diffusion of the Rh_i defect along the Σ = 5 (310)[001] symmetric tilt CSL boundary in RhAl of the CsCl structure type was studied in PBEsol (remark: not checked against measurements), where its ΔE_seg (reference: same defect in bulk RhAl, negative = segregation favored) equals -6.48 eV.